Simulation summary

1. α-gallium(III) nitride, chlorine on the nitrogen site (Cl(N)), defect charge of +2: HSE06 Cl-Ga bond length (3 nearest Ga atoms) 2.34 Å, force constant k of the Cl–Ga stretch (3 nearest Ga atoms) 4.0 eV/Å², 4th shortest Cl–Ga interatomic distance 2.41 Å, k_stretch(Cl–Ga) for the 4th nearest Ga 2.8 eV/Å²
2. ZB gallium(III) arsenide, chlorine on the arsenic site (Cl(As)), charge q = 0, with off-site relaxation of Cl: PBEsol length of each of the 2 shortest Cl–Ga contacts, counting neighbors of Cl and of its unrelaxed position 2.43 Å, distance r(Cl–Ga) to the 3rd–4th nearest Ga (counting atoms neighbouring Cl or its initial position) 2.93 Å